Computed values

exchange reaction YCl3(g) + AlI3(g) → YCl2I(g) + AlClI2(g) | collision-limit rate theory on r2SCAN-D4//ωB97X-D3(BJ) (remark: not checked against measurements; no saddle was found, and the real rate may be far lower; the pair may be trapped as a complex) | log10 of an upper limit on the rate constant (cm³ molecule⁻¹ s⁻¹) at 100 °C in the high-pressure limit -9.7 | log10 of an upper limit on the rate constant (cm³ molecule⁻¹ s⁻¹) at 200 °C in the high-pressure limit -9.7 | log10 of an upper limit on the rate constant (cm³ molecule⁻¹ s⁻¹) at 300 °C in the high-pressure limit -9.7 | log10 of an upper limit on the rate constant (cm³ molecule⁻¹ s⁻¹) at 400 °C in the high-pressure limit -9.6
gas-phase ligand exchange Ir(EtCp)(cod) + AlCl3 → Ir(cod)Cl + Al(EtCp)Cl2, cod: 1,5-cyclooctadiene | collision-limit rate theory on PW6B95-D3(BJ)//ωB97X-D3(BJ) (remark: not checked against measurements; no saddle was found, and the real rate may be far lower; one step's saddle wasn't found in DFT) | log10 of an upper limit on the rate constant (cm³ molecule⁻¹ s⁻¹) at 100 °C in the high-pressure limit -27.6 | log10 of an upper limit on the rate constant (cm³ molecule⁻¹ s⁻¹) at 200 °C in the high-pressure limit -23.4 | log10 of an upper limit on the rate constant (cm³ molecule⁻¹ s⁻¹) at 300 °C in the high-pressure limit -20.7 | log10 of an upper limit on the rate constant (cm³ molecule⁻¹ s⁻¹) at 400 °C in the high-pressure limit -18.7
gas-phase reaction TaH3Cl2 + H2 → TaH4Cl + HCl | collision-limit rate theory on PBE0-D3(BJ)//ωB97X-D3(BJ) (remark: the same calculation in ωB97M-V missed its lab check on rates; no saddle was found, and the real rate may be far lower) | log10 of an upper limit on the rate constant (cm³ molecule⁻¹ s⁻¹) at 100 °C in the high-pressure limit -35.4 | log10 of an upper limit on the rate constant (cm³ molecule⁻¹ s⁻¹) at 200 °C in the high-pressure limit -29.5 | log10 of an upper limit on the rate constant (cm³ molecule⁻¹ s⁻¹) at 300 °C in the high-pressure limit -25.7 | log10 of an upper limit on the rate constant (cm³ molecule⁻¹ s⁻¹) at 400 °C in the high-pressure limit -23.0
exchange reaction NbH3Cl2(g) + AlH3(g) → NbH4Cl(g) + AlH2Cl(g) | collision-limit rate theory on PBE0-D3(BJ)//ωB97X-D3(BJ) (remark: not checked against measurements; no saddle was found, and the real rate may be far lower; the pair may be trapped as a complex) | log10 of an upper limit on the rate constant (cm³ molecule⁻¹ s⁻¹) at 100 °C in the high-pressure limit -15.2 | log10 of an upper limit on the rate constant (cm³ molecule⁻¹ s⁻¹) at 200 °C in the high-pressure limit -13.6 | log10 of an upper limit on the rate constant (cm³ molecule⁻¹ s⁻¹) at 300 °C in the high-pressure limit -12.6 | log10 of an upper limit on the rate constant (cm³ molecule⁻¹ s⁻¹) at 400 °C in the high-pressure limit -11.9